Calculated properties

Formula & Symmetry & Case & Theory & Remark & Result \\
\hline
Zn$_{3}$Lu$_{4}$Ga & P4/mmm, No. 123 & - & PET-OMAD-S (machine-learned potential) & - & heat of formation -0.46 eV/atom \\
C$_{20}$H$_{14}$S$_{2}$ & P2$_{1}$/c, No. 14 & P = 4 GPa & HSE06+D3 & - & calculated band gap 1.38 eV \\
Li$_{7}$Au$_{2}$ & P$\bar{3}$1m, No. 162 & - & HSE06 hybrid DFT & - & B$_{0}$ 28 GPa \\
HfTi4MoSi4 & P4/m & -2.4% uniaxial strain along [110] & DFT (PBEsol) & - & mean density of states in a window of roughly ±0.2 eV centred on E$_{F}$ 0.469 states/eV per atom; total energy per atom referenced to zero strain 8.049 meV per atom; uniaxial tensile stress (negative in compression) -6.834 GPa \\
Pd$_{2}$FeCo & Imm2, No. 44 & with the lattice vectors of Mn$_{2}$FeCo & r2SCAN meta-GGA & - & net magnetic moment μ 1.45 μB per atom \\
TiTaNiAl$_{5}$ & P2, No. 3 & - & HSE06 hybrid DFT & - & mean density of states in a window of roughly ±0.2 eV centred on E$_{F}$ 0.424 states/eV per atom \\
cubic double perovskite barium magnesium tungstate & - & - & DFT (PBEsol) & - & heat of formation -2.88 eV/atom \\
ScAgCu2F8 & I-4 & +1.2% biaxial strain in the (001) plane & r2SCAN+D3(BJ)-ATM & - & calculated band gap 0.47 eV \\
SrCaBi6 & Amm2 & - & MACE-MPA-0 (machine-learned potential) & - & arithmetic mean of the Voigt and Reuss shear moduli 9.84 GPa; isotropic Young's modulus in the Voigt–Reuss–Hill (VRH) scheme 27.44 GPa; ω$_{max}$(Γ) of the simulation cell 126.0 1/cm; energy relative to the P4/mmm ordering -0.377 meV per atom; VRH Poisson's ratio 0.395; longitudinal acoustic velocity (polycrystalline average) 2.518 km s⁻¹ \\
SrPtP6 & C2/m & - & DFT (PBEsol) & - & mean atomic volume 20.8 Å3/atom \\
RuInF$_{6}$ & R$\bar{3}$m, No. 166 & - & optB88-vdW & not the ground state; doubtful: it includes the strain energy of another functional's geometry & heat of formation -1.94 eV/atom \\
Ba2Ag2Pd2Sb3 & I-4m2 & - & r2SCAN meta-GGA & - & mean atomic volume 27.4 Å3/atom \\
C$_{9}$H$_{7}$P$_{3}$ & P$\bar{1}$, No. 2 & -1% biaxial strain parallel to (001) & HSE06+D3 & - & unit-cell parameter a 4.198 Å; unit-cell parameter b 9.304 Å; c-axis lattice parameter 13.86 Å; density ρ 1.307 g/cm^3; average nearest-neighbor distance ⟨d$_{NN}$⟩ 1.234 Å; smallest first-neighbour distance of phosphorus 1.542 Å \\
TiMo$_{2}$TaS$_{8}$ & P$\bar{6}$m2, No. 187 & +0.8% uniaxial strain parallel to [1$\bar{1}$00] & r2SCAN+D3(BJ) & - & mean transverse strain ε$_{trans}$ -0.168 % \\
Bi$_{2}$SeO$_{6}$ & Ccce, No. 68 & - & HSE06 hybrid DFT & - & calculated band gap 3.41 eV \\
PuPt$_{2}$Si$_{2}$ & P4/nmm, No. 129 & +1.5% biaxial strain parallel to (001) & vdW-DF2 & not the ground state & mean density of states in a window of roughly ±0.2 eV centred on E$_{F}$ 1.532 states/eV per atom; spin polarisation near the Fermi level 70.44 %; largest atomic spin magnetic moment 5.086 Bohr magnetons \\